First-principles data

Calculations on a top Ga atom (originally bonded to 3 O) carrying 2 acac (the surface has 2 H on its O atoms) on clean β-Ga2O3(010) surface (surface unit cell of 1.37 nm²) with r²SCAN+rVV10 (remark: a state may be metastable; crowded by its periodic images; the surface is metastable, as it has a lower form) yield an atomic charge of Ga from Bader analysis of 2.05 e, a total ligand charge from Bader analysis of -1.35 e, an outward shift of the Ga atom of 1.76 angstrom, a smallest bond length linking the gallium atom to the surface of 1.90 angstrom and a number of unbroken bonds between the Ga atom and the surface of 2.